DFT results

Compound & Space group & Case & Method & Remark & Result \\
\hline
oxygen diffusion from below toward the Cu(100) surface & - & 3 O adatoms per cell (5.1 per nm²), the least tightly bound one going from its lowest-energy absorbed state 2.15–4.3 Å deep to the lowest-energy one up to 2.15 Å deep, the rest staying on the surface & BEEF-vdW on rescaled rev-vdW-DF2 geometries & not checked against measurements; not the effective barrier, as the route passes a lower minimum that would trap the atom & energy of the saddle point relative to the starting site (without zero-point energy) 0.24 eV \\
amorphous Ga-Zn-O with Ga:Zn = 2:1 & - & O atom (bonded to 3 Ga; 2.88 Å from the defect) at interstitial H (charge -1; as H on metal; nearest metals Ga at 1.6 Å, Zn at 2.1 Å, Zn at 2.8 Å, Ga at 2.9 Å and Zn at 3.5 Å) & r²SCAN & not checked against measurements; a learned potential made the glass; usually not the lowest form at this charge; includes a lasting rearrangement of the glass; without the cell's charged background, about 0.2 eV higher per unit of positive charge; with the core hole its sign may differ & initial-state O 1s binding-energy shift (relative to its element's mean in the defect-free film) 0.45 eV; initial-state O 1s binding-energy shift (relative to the same atom without the defect) -0.36 eV \\
GaN (gallium nitride) & - & boron–iron complex (B$_\text{Ga}$–Fe$_\text{Ga}$), charge -1, spin 2, about C1 symmetry, nucleus: B with 4 N at 1.59 to 1.70 Å, part of the defect, 3.13 Å from the atom with the most spin & DD-PBE0 on HSE06 geometries & - & isotropic ¹¹B hyperfine coupling a 0.60 MHz; axial ¹¹B hyperfine coupling b (A∥ = a + 2b) 0.78 MHz; quadrupole coupling eQVzz/h of ¹¹B -0.70 MHz; net spin on the atom (in its Voronoi cell) 0.004 electrons \\
amorphous mixed oxide of indium, gallium and zinc in the atomic proportions 1:3:6 & - & O atom (bonded to 2 Ga and 1 Zn; 3.25 Å from the defect) at an O vacancy (charge 0; the missing O was bonded to 1 Ga and 3 Zn; nearest metals Zn at 1.5 Å, Ga at 2.2 Å, Zn at 2.4 Å, Zn at 2.6 Å and Ga at 3.1 Å) & HSE06 on r²SCAN geometries & such values missed their lab check; a learned potential made the glass; it may ionize in a larger cell & quadrupole coupling C_Q of ¹⁷O 6.33 MHz \\
GaAs (gallium arsenide) & - & rhenium atom occupying a gallium lattice site (Re$_\text{Ga}$), defect charge of 0 & r²SCAN & such values missed their lab check, which had only other elements; one k-point can split like atoms by about 0.3 eV & initial-state Ga 2p binding-energy shift from the perfect crystal (mean over 11 atoms 4.0 Å from the defect's centre) -0.05 eV \\
reaction Co(CH3N(CH2)CH2CH2N(CH3)CH3)* → Co* + CH3N(CH2)CH2CH2N(CH3)CH3* on Al/Co-terminated CoAl(110) precovered with 4.4 AlCl per nm² & - & in-plane cell area 0.91 nm² & rev-vdW-DF2 & a lower path may have been missed; DFT didn't follow the whole path & Co-N distance in the transition state (breaking bond) 3.05 Å; magnitude of the transition state's imaginary frequency (rigid slab) 86 cm-1; net Bader charge on the adsorbate in the transition state -1.06 e; zero-point correction to the forward barrier -0.09 eV \\
freestanding 1L h-BN & - & one impact of a neutral 25 eV Xe atom, incident along the normal, on a line that passes 0.71 Å from B at the top and 0.73 Å from N at the top, slab at 0 K & r²SCAN molecular dynamics & not checked against measurements; one trajectory, not a mean & number of the slab's bonds left broken 0.00 \\
HfZrO4 & Pc & Sb on Hf's site, net spin 0 μB at charge -3 and 1 μB at charge -4, in a metastable form at charge -4 & DD-r²SCAN & one charge is never the lowest (negative U); the same atoms are lower as another defect; from an extrapolated curve; such values missed their lab check & relaxation energy (charge -4, from the geometry of charge -3) 1.52 eV; Huang Rhys factor (charge -4, from the geometry of charge -3) 52 \\
Ag(111) (clean surface) & - & ordered monolayer of the alkyne C6H10 (R-C≡CH → RCC* + ½ H2, R = butyl), 4.63 molecules per square nanometre, with 1 in the computational cell & rev-vdW-DF2 & this kind of calculation missed its lab check & monolayer thickness (from the uncoated surface's top atom to the molecules', not counting H) 6.4 Å \\
hydroxylated α-Al2O3(0001), with 15.3 bridging OH per nm² & - & band of the O-H stretch of hydrogen-bonded OH bonded to two Al (one mode per cell) at the reacting site after the step O-H* + SiH3(NSi2H6) → O-SiH3* + disilazane, 1.4 nm² cell & GGA-PBEsol & not checked against measurements; the product may have lower forms & infrared intensity (per cell, field normal to the surface) 61 km/mol \\
(0001)-oriented β-Si$_3$N$_4$ with 6.0 NH$_2$ and 6.0 NH surface species per nm² & - & band of the symmetric Mo-F stretch of F bonded to Mo (mixed with the motion of the slab's own bonds; one mode per cell) at the reacting site after the step N-H* + MoF6 → N-MoF5* + HF, in-plane cell area of 1.5 nm² & GGA-PBEsol & not checked against measurements; other bonds also changed, which the equation doesn't show; the product may have lower forms; less sure, as it couples to atoms that were held; rough, from few k-points & infrared intensity (per cell, summed over both in-plane directions) 130 km/mol \\
short-circuited Ru(0001)/wurtzite Al$_{0.67}$Sc$_{0.33}$N(0001)/Ru(0001) capacitor & - & 8 cation planes thick, ordered alloy with zigzag chains of the rarer cation, hcp Ru strained to fit the film, abrupt single-domain model, with 2/3 N added for each outermost cation at its top interface & LDA on r²SCAN+rVV10 geometries & not checked against measurements; such voltages were far off in lab checks, mostly with the wrong sign & built-in voltage (top electron barrier minus bottom, at zero displacement field) 0.69 V \\